Simulation summary

r²SCAN+rVV10 predicts that Co2Sn13 (P-1) has a B_0 of 58 GPa.
r²SCAN predicts that HfSc (No. 51) has a B_0 of 79 GPa.
r²SCAN gives CdLiGe (No. 14) a B_0 of 40 GPa.
r²SCAN predicts that PdTm2Ge (No. 11) has a B_0 of 94 GPa.
r²SCAN gives Ta2FeS6 (No. 162) a B_0 of 29 GPa.
r²SCAN gives In3ZrMg2 (No. 65) a B_0 of 69 GPa.
r²SCAN gives ZnDyAsO (No. 129) a B_0 of 85 GPa.
r²SCAN+rVV10 gives AsSeS5 (No. 1) a B_0 of 9 GPa.